DFT results

crystal & symmetry & case & functional & approximate Ni share of the projected DOS at the Fermi level [%] & approximate Al share of the projected DOS at the Fermi level [%] & approximate W share of the projected DOS at the Fermi level [%] \\
\hline
cubic nickel monoaluminide (NiAl) & Pm$\bar{3}$m & randomly placed W atoms on Al sites, 6.1 per 100 lattice sites, or 12% of the Al sites & r²SCAN on PBEsol geometries & 78 & 5 & 17 \\